HSE06 (partly with r²SCAN force constants) + T-matrix and Boltzmann transport run on α-Ge, Cr_{i} center, charge +1, 5 unpaired electrons, no free-carrier scattering, 1e20 defects/cm³ (remark: the same calculation in r2SCAN missed its lab check on dopants that give free carriers; leaves out scattering by the defect's spin or reorientation) finished: mean phonon-defect scattering rate (0.5 THz) = 0.018 ns⁻¹, mean phonon-defect scattering rate (1 THz) = 0.41 ns⁻¹, mean phonon-defect scattering rate (1.5 THz) = 5.3 ns⁻¹, mean phonon-defect scattering rate (2 THz) = 65 ns⁻¹, mean phonon-defect scattering rate (3 THz) = 29 ns⁻¹, mean phonon-defect scattering rate (4 THz) = 100 ns⁻¹
r2SCAN meta-GGA run on a-InGaZnO4 obtained at a quenching rate of 3 K ps⁻¹, In atom (bonded to 6 O; 3.01 Å from the defect) at interstitial H (charge +1; as a hydroxyl; nearest metals Zn at 2.3 Å, Zn at 2.4 Å, Zn at 2.5 Å, Ga at 2.6 Å and In at 2.9 Å) (remark: not checked against measurements; a learned potential made the glass; includes a lasting rearrangement of the glass; without the cell's charged background, about 0.2 eV higher per unit of positive charge; with the core hole its sign may differ) finished: initial-state In 1s binding-energy shift (relative to its element's mean in the defect-free film) = -0.23 eV, initial-state In 1s binding-energy shift (relative to the same atom without the defect) = -0.17 eV
transition-state theory on r²SCAN+rVV10 run on GaN (000-1) face covered with adsorbed hydrogen, reaction SiH2(g) + H* → SiH3* (insertion in a surface bond) at a surface N atom, H on three top atoms in four, 1.05 nm² cell (remark: not checked against measurements; a structure isn't fully relaxed) finished: log10 of the rate of crossing the barrier in s⁻¹ (from the gas at 1 Torr, per free site, 1100 °C) = 2.8
harmonic transition-state theory on rev-vdW-DF2 run on cod(ads) + O(ads) → cyclo[CCH2CH2CHCHCH2CH2CH](ads) + OH(ads) on Rh(100), cod: 1,5-cyclooctadiene (remark: this method missed its lab check on barriers) finished: log10 of the forward rate constant in s⁻¹ (200 °C, per site at unit coverages) = 4.2, log10 of the forward rate constant in s⁻¹ (300 °C, per site at unit coverages) = 5.7, log10 of the forward rate constant in s⁻¹ (400 °C, per site at unit coverages) = 6.7, log10 of the backward rate constant in s⁻¹ (300 °C, per site at unit coverages) = 2.6
r2SCAN meta-GGA run on Ir in Fm-3m, cleavage through a sheet of Ni on Ir sites in the (111) plane, 3.91 Ni per nm² or 1 per 4 primitive cells of the plane, neutral cell, cut between atomic planes 2.22 Å apart (remark: not checked against measurements; r2SCAN probably overstates the clean faces' magnetism) finished: relaxed work of separation (both faces together) = 5.07 J/m²
G0W0@ωB97X-D3(BJ)//ωB97X-D3(BJ) run on gaseous CuH(dmap), name: (1-dimethylamino-2-propoxo)hydridocopper (remark: not checked against measurements) finished: binding energy of occupied level 37 (counted from the highest, with levels of like energy grouped) = 23.8 eV, binding energy of occupied level 38 (counted from the highest, with levels of like energy grouped) = 24.2 eV, binding energy of occupied level 39 (counted from the highest, with levels of like energy grouped) = 28.9 eV, binding energy of occupied level 40 (counted from the highest, with levels of like energy grouped) = 29.8 eV
r²SCAN+rVV10 run on H-covered Si(001)-2×1, neutral In atom on Si's site, 2.36 nm² cell (remark: its k-points omit Γ, so the gap may be too wide) finished: lowest unoccupied level of the slab (with In in the sixth atomic layer, relative to vacuum) = -4.78 eV, highest occupied level of the slab (with In in the ninth atomic layer, relative to vacuum) = -4.89 eV, lowest unoccupied level of the slab (with In in the ninth atomic layer, relative to vacuum) = -4.75 eV, highest occupied level of the slab (with In in the top atomic layer, without that site's H, relative to vacuum) = -4.91 eV
r²SCAN+rVV10 run on alpha-cristobalite SiO2 (101) surface carrying 4.9 × 10¹⁴ single silanols/cm², band of the Si-O stretch of OH bonded to Si (mixed with the bend of OH bonded to Si; motion of the slab's own bonds; the lower in wavenumber of 2 such; 2 modes per cell) at the reacting site before the step O-SiMe3* + SiH2(NEt2)2 → O-SiH2(NEt2)* + SiMe3(NEt2) (earlier: SiMe3(NMe2) binds at O-H and loses NMe2 as HNMe2), 1.6 nm² cell (remark: such values missed their lab check in r2SCAN+rVV10) finished: harmonic wavenumber of the band's lowest mode = 892 cm-1, harmonic wavenumber of the band's highest mode = 910 cm-1, harmonic wavenumber (as seen by a field normal to the surface) = 907 cm-1, harmonic wavenumber (as seen by a field parallel to the surface) = 897 cm-1
HISS run on Ga substituting for Si near the Si3N4/Al0.25Ga0.75N interfaces on both polar faces, 1.9 Å into the amorphous Si3N4 from interface 1, the metal face, (0001), of Al0.25Ga0.75N against Si3N4, at a site bonded to 4 N (remark: one site in one model; includes a wider rearrangement of the stack; involves a charge at which the stack's own anions bond to each other; the defect moves or rebonds away from this site; the same calculation in HSE06 missed its lab check) finished: effective correlation energy U (charge 0) = -1.16 eV
r²SCAN ΔSCF run on zinc-blende AlAs in F-43m, V_{Al}–H_{i}, charge -2, atom: As with 3 Al at 2.40 to 2.41 Å, 2.3 Å from the defect (remark: such values missed their lab check; one k-point can split like atoms by about 0.3 eV) finished: core-level As 3d binding-energy shift (relative to the perfect crystal) = -1.46 eV, initial-state part of the As 3d shift (relative to the perfect crystal) = -1.42 eV, final-state (screening) part of the As 3d shift (relative to the perfect crystal) = -0.04 eV
rev-vdW-DF2 run on CHC adsorbed on Al-terminated Al3Ti(110) precovered with 10.7 C per nm², 1.4 nm² cell (remark: the surface itself rearranges; the layer rearranges into a higher form than its reference, and a lower one may exist; the layer has a lower arrangement that the search missed; may include a further rebuilding of the surface) finished: shortest bond from adsorbate C to surface Al = 1.97 Å, shortest bond from adsorbate C to surface Ti = 2.07 Å, C-C bond length within the adsorbate = 1.49 Å, C-H bond length within the adsorbate = 1.09 Å
r²SCAN+rVV10 run on rearranged clean β-Si3N4(0001) + 6.0 adsorbed HF per nm², 1.50 nm² cell (remark: a rebuilt layer, which a real surface needn't reach) finished: number of broken back bonds in the cell = 9